We ran r²SCAN + spin-orbit coupling on holes in DyCl3 in Cmcm and found that its S at carrier concentration 1e+18 cm⁻³ and T = 600 K is 672 μV/K, its S at carrier concentration 1e+19 cm⁻³ and T = 600 K is 474 μV/K, its S at carrier concentration 1e+20 cm⁻³ and T = 600 K is 280 μV/K and its S at carrier concentration 1e+21 cm⁻³ and T = 600 K is 114 μV/K. When electrons in ThZr2F12 in C2/m is calculated with HSE06 + spin-orbit coupling, the S at carrier concentration 1e+18 cm⁻³ and T = 600 K is -704 μV/K, the S at carrier concentration 1e+19 cm⁻³ and T = 600 K is -505 μV/K, the S at carrier concentration 1e+20 cm⁻³ and T = 600 K is -308 μV/K and the S at carrier concentration 1e+21 cm⁻³ and T = 600 K is -113 μV/K. When holes in Bi2Sn2Te5 in P-3m1 is calculated with HSE06 + spin-orbit coupling, the S at carrier concentration 1e+18 cm⁻³ and T = 600 K is 110 μV/K, the S at carrier concentration 1e+19 cm⁻³ and T = 600 K is 128 μV/K, the S at carrier concentration 1e+20 cm⁻³ and T = 600 K is 180 μV/K and the S at carrier concentration 1e+21 cm⁻³ and T = 600 K is 69 μV/K. We ran r²SCAN + spin-orbit coupling on mobile electrons in Na<sub>2</sub>W<sub>4</sub>O<sub>13</sub> (sodium tetratungstate) in #12 and found that its S at carrier concentration 1e+18 cm⁻³ and T = 600 K is -621 μV/K, its S at carrier concentration 1e+19 cm⁻³ and T = 600 K is -423 μV/K, its S at carrier concentration 1e+20 cm⁻³ and T = 600 K is -226 μV/K and its S at carrier concentration 1e+21 cm⁻³ and T = 600 K is -49 μV/K.